Calculated properties

SiO₂ (amorphous, surface OH: 4.1 nm⁻²), band of the rock of CH3 bonded to Si (the highest in wavenumber of 3 such; 2 modes per cell) at the reacting site after the step O-H* + SiMe3(NMe2) → O-SiMe2(NMe2)* + CH4, A_cell = 1.5 nm²
functional: r2SCAN+rVV10
remark: one small patch, and a learned potential made the glass; noisy force constants; the product may have lower forms
contribution of the assigned motion to the band: 75 %